Computed values

| Crystal | Symmetry | Case | Functional | Remark | Result |
|---|---|---|---|---|---|
| ScInAlGaO6 | R3 | neutral Ga vacancy, 40-atom cell | DFT-PBEsol | - | net magnetic moment of the simulation cell (spin only) 2.999 Bohr magnetons; maximum spin magnetic moment on a single atom 0.415 Bohr magnetons |
| CuS2 (copper disulfide) | Pnnm, No. 58 | - | PBE+D3(BJ) | - | electronic density of states near the Fermi level (within about 0.4 eV) 0.437 states/eV per atom |
| (0001)-oriented alpha-gallium oxide surface | R-3c, No. 167 | 4.5 Å film | PBE0@PBE | - | VBM depth below vacuum 7.86 eV |
| (100)-oriented ordered Cd0.2Zn0.8S0.2Se0.8 surface | Imm2, No. 44 | 6.1 Å film | DFT-PBE | - | calculated band gap E_g 1.84 eV |
| (100)-oriented ordered Hf0.5Ti0.5GeSi surface | C2, No. 5 | 8.8 Å film | DFT-PBEsol | doubtful: it includes the strain energy of another functional's geometry | surface energy 1.74 J/m² |
| In4AlP3As2 | R3m | - | HSE03 | - | calculated largest energy gap near the Fermi level 1.049 eV; calculated E_LUMO − E_HOMO 1.049 eV |
| purple plague (AuAl2) | Fm-3m | Zn substituting for Au, 1 in 16 | SevenNet-0 (machine-learned potential) | - | substitutional energy 1.31 eV |
| (10-11)-oriented TiCo6Ge6 surface | P6/mmm, No. 191 | 7.6 Å film | DFT (LDA) | - | WF 4.83 eV |
| CuPt-ordered GaAs0.5Sb0.5 | - | - | DFT-PBEsol | - | V/N 25.6 A^3/atom |
| TiAlGa2O6 | R3, No. 146 | - | DFT-PBEsol | - | V/N 9.7 A^3/atom |
| HfSnS2Se2 | Pm | sheet, 1 layer | r2SCAN+rVV10 | doubtful | WF 6.31 eV |
| Si6C5Ge | R3, No. 146 | neutral Si vacancy defect (site 1 of 4), 24-atom cell, from the pure elements | DFT-PBE | doubtful: it includes the strain energy of another functional's geometry | formation enthalpy 4.91 eV |